First-principles data

Al segregated at the fcc Cu Σ5 (210)[001] symmetric tilt GB, occupying Cu lattice sites, 3.5 solutes per nm² / r2SCAN / minimum Al-Cu internuclear distance 2.63 Å / QTAIM (Bader) atomic charge of the Al solute 1.41 e / grain boundary expansion relative to the clean boundary, measured along the boundary normal 0.11 Å